{"formula": "HfMoFe4", "sg": "F-43m, No. 216", "xc": "HSE06", "DOS near EF (about ±0.4 eV) [states/eV per atom]": 0.448, "spin polarization ratio near the Fermi energy [%]": 52.56, "largest atomic spin magnetic moment [μB]": 2.919}
{"formula": "Ti4NbC4", "sg": "I4/m, No. 87", "case": "B on the C site, 1 out of 16", "xc": "r2SCAN+D3(BJ)", "DOS near EF (about ±0.4 eV) [states/eV per atom]": 0.360}
{"formula": "ordered Hf0.5Ti2.5N2", "sg": "P-1, No. 2", "case": "neutral vacancy on the Ti sublattice (site 3 of 3), supercell of 30 atoms", "xc": "TASK", "DOS near EF (about ±0.4 eV) [states/eV per atom]": 0.483}
{"formula": "Sr2CaNbO6", "sg": "P21/c, No. 14", "case": "neutral vacancy on the O sublattice (site 2 of 3), supercell of 40 atoms", "xc": "r2SCAN+D3(BJ)-ATM", "DOS near EF (about ±0.4 eV) [states/eV per atom]": 0.759}
{"formula": "Ag5Al", "sg": "Pmmn, No. 59", "xc": "r²SCAN", "DOS near EF (about ±0.4 eV) [states/eV per atom]": 0.278}
{"formula": "Ca3Pt4Zn7", "sg": "P-1", "case": "Cd substituting for Zn (next to 3 Pt and 5 Zn), 1 in 14", "xc": "vdW-DF2", "DOS near EF (about ±0.4 eV) [states/eV per atom]": 0.377}
{"formula": "BaScO3", "sg": "Pm-3m, No. 221", "case": "In on the Sc site, 1 out of 8", "xc": "PBEsol", "DOS near EF (about ±0.4 eV) [states/eV per atom]": 0.932}
{"formula": "MoNiAu2", "sg": "P4mm, No. 99", "xc": "PBEsol", "DOS near EF (about ±0.4 eV) [states/eV per atom]": 0.688}
{"formula": "tetragonal rutile VO2", "xc": "LDA", "DOS near EF (about ±0.4 eV) [states/eV per atom]": 0.660, "spin polarization ratio near the Fermi energy [%]": 47.42, "largest atomic spin magnetic moment [μB]": 0.915}
{"formula": "LaYAl2", "sg": "P4/mmm, No. 123", "case": "Ge on the Al site, 1 out of 16", "xc": "EV93", "DOS near EF (about ±0.4 eV) [states/eV per atom]": 0.512}
{"formula": "V6PtNi", "sg": "Pm-3", "xc": "HISS", "DOS near EF (about ±0.4 eV) [states/eV per atom]": 0.722}
{"formula": "TiMn3", "sg": "P3m1, No. 156", "xc": "vdW-DF2", "DOS near EF (about ±0.4 eV) [states/eV per atom]": 1.357, "spin polarization ratio near the Fermi energy [%]": -1.19, "largest atomic spin magnetic moment [μB]": 2.385}
{"formula": "Hf2Si", "sg": "I4/mcm, No. 140", "case": "In on the Si site, 1 out of 8", "xc": "HSEsol", "DOS near EF (about ±0.4 eV) [states/eV per atom]": 0.350}
{"formula": "Al", "sg": "P31m, No. 157", "case": "neutral vacancy (site 3 of 4), supercell of 54 atoms", "xc": "LDA", "DOS near EF (about ±0.4 eV) [states/eV per atom]": 0.450}
{"formula": "Pd13Cu3", "sg": "Amm2, No. 38", "case": "neutral vacancy on the Cu sublattice (next to 1 Cu and 11 Pd), supercell of 32 atoms", "xc": "SOGGA", "DOS near EF (about ±0.4 eV) [states/eV per atom]": 1.512}
{"formula": "Ag5InSn", "sg": "P4/mmm, No. 123", "case": "neutral vacancy on the In sublattice, supercell of 28 atoms", "xc": "PBEsol", "remark": "doubtful", "DOS near EF (about ±0.4 eV) [states/eV per atom]": 0.365}